First-principles data

Crystal  System  Functional  Remark  Result
2H-MoS$_{2}$:P (P63/mmc, 6.25% S-site substitution, [P] = 2.3×10²¹ cm⁻³)  bulk layered crystal, periodic array of neutral dopants, at the undoped r2SCAN+rVV10 lattice, site symmetry 3m  r2SCAN+rVV10  not checked against measurements  mean NN distance d$_{NN}$ of P 2.406 angstrom; deviation of the phosphorus position from the ideal site 0.06 angstrom; average bond length of the replaced host atom before doping 2.405 angstrom
bulk SiGe (F-43m) in which 0.926% of the germanium sites are occupied by phosphorus (impurity density 2.2×10²⁰ cm⁻³)  ordered alloy phase, neutral dopant superlattice, r2SCAN cell parameters of the undoped host, -43m symmetry at the dopant  DFT-r2SCAN  not checked against measurements  mean NN distance d$_{NN}$ of P 2.355 angstrom; deviation of the phosphorus position from the ideal site 0.00 angstrom; average bond length of the replaced host atom before doping 2.402 angstrom
P63mc 4H-SiC with 2.08% P occupancy of the Si sublattice (1.0×10²¹ cm⁻³)  periodic array of neutral dopants, site beside 4 C (quasi-cubic), at the undoped r2SCAN lattice, site symmetry 3m  DFT-r2SCAN  not checked against measurements; another form is close in energy, and other methods may prefer it  mean NN distance d$_{NN}$ of P 1.822 angstrom; minimum nearest-neighbor bond length d$_{min}$ of P 1.821 angstrom; maximum nearest-neighbor (NN) distance d$_{max}$ of P 1.824 angstrom; deviation of the phosphorus position from the ideal site 0.00 angstrom; average bond length of the replaced host atom before doping 1.885 angstrom; average relative change in lattice parameter for an unconstrained cell -0.063 %